First-principles data

* bare Ir(111), ordered monolayer of the alcohol C4H10O (R-OH → RO* + ½ H2, R = butyl): optB88-vdW on rev-vdW-DF2 geometries (remark: this kind of calculation missed its lab check) packing density with the lowest energy per molecule (out of 3.93, 4.49 and 5.24) 5.24 molecules/nm²
* clean Ni(111) single-crystal surface, ordered monolayer of the thiol C6HF5S (R-SH → RS* + ½ H2, R = pentafluorophenyl): optB88-vdW on rev-vdW-DF2 geometries (remark: this kind of calculation missed its lab check; at one density or more, a lower structure may have been missed) packing density with the lowest energy per molecule (out of 2.75, 3.21 and 3.85) 3.21 molecules/nm²
* clean Al(111) single-crystal surface, ordered monolayer of the carboxylic acid C9H18O2 (R-COOH → RCOO* + ½ H2, R = octyl): BEEF-vdW on rev-vdW-DF2 geometries (remark: this kind of calculation missed its lab check) packing density with the lowest energy per molecule (out of 3.63, 4.15 and 4.84) 4.15 molecules/nm²
* clean (0001) facet of α-phase Al2O3, ordered monolayer of the phosphonic acid C7H9O3P (R-PO(OH)2 → RPO3H* + H*, R = benzyl, H* on a surface anion): r2SCAN+rVV10 on rev-vdW-DF2 geometries (remark: this kind of calculation missed its lab check; at one density or more, protons moved, so the layer isn't quite the equation's product; at one density or more, the molecules pull a cation off the surface, and may etch it; at one density or more, includes a rearrangement of the surface) packing density with the lowest energy per molecule (out of 2.56, 3.41 and 5.11) 2.56 molecules/nm²